Computed values

DFT (LDA) predicts that Mo2Se3Te (space group P3m1) ((0001) plane strained biaxially by -1.2%) has a hole mass (harmonic mean over directions) of 1.458 m_e.
PET-MAD-S 1.6 (machine-learned potential) predicts that PbSiGe2 (space group P3m1) (P = 4.5 GPa) has a volume of 24.6 Å³/atom.
DFT (LDA) gives Mn2CuSSe2 (space group P3m1) a density of states within about 0.2 eV of the Fermi level of 0.533 states/eV per atom, a spin polarisation near the Fermi level of -12.83 % and a largest spin moment on one atom of 3.795 μB.
PET-OMat-S (machine-learned potential) gives CrMoN2 (space group P4/mmm) a formation energy of -0.26 eV/atom.
DFT (r2SCAN) predicts that Hf4CN2 (space group I4/mmm) has a density of 13.29 g/cm³, a mean distance to the nearest neighbour of 2.235 Å, a lattice constant a of 4.522 Å, a lattice constant c of 9.218 Å and a mean distance from the Hf site to its first shell of neighbours of 2.265 Å.
DFT (PBE) gives In3P2As (space group P3m1) a bulk modulus of 53 GPa.
DFT (PBE) gives IrCo2Ni (space group P4/mmm) (P = 16 GPa) a lowest optical phonon at the zone centre (negative if imaginary) of 136.2 cm⁻¹.
SCAN predicts that AlBNP (space group P-6m2) has a calculated smallest direct gap of 1.134 eV.
rev-vdW-DF2 gives CdSnS2 (space group P4mm) a volume of 24.4 Å³/atom.
DFT (PBEsol) predicts that YScAl2N4 (space group C2/m) has a bulk modulus of 204 GPa.
DFT (LDA) gives Pt2Pd2GeSi3 (space group Pm) (biaxially strained by -4.5% in the (001) plane, cell otherwise fixed) (remark: doubtful) an energy relative to the unstrained cell of 87.37 meV/atom.
PW91 gives an isolated sheet of GaSbSe2Te (remark: doubtful) an ionization energy of 5.30 eV.
DFT (PBEsol) predicts that W2PtNi (space group Pmmm) (remark: doubtful: it includes the strain energy of another functional's geometry) has a formation energy of -0.07 eV/atom.
rigid-ion Morse (force field) predicts that BaSrZr2O6 (space group Amm2) ((001) plane strained biaxially by +2%) (remark: doubtful) has a volume of 14.9 Å³/atom.
rev-vdW-DF2 predicts that CoPt2NiSi4 (space group Pm) has a volume of 13.6 Å³/atom.
Experiment gives unstrained NiO (Fm-3m) an ordered moment of 1.81 μB (single crystal, for Ni, spin moment gS, neutron diffraction). DFT (PBE) predicts that NiO (space group Fm-3m) ((110) plane strained biaxially by -1.6%) (remark: not the ground state) has a density of states within about 0.2 eV of the Fermi level of 0.559 states/eV per atom, a mean Fermi velocity of 2.977 10⁵ m/s, a spin polarisation near the Fermi level of 7.08 % and a largest spin moment on one atom of 1.443 μB.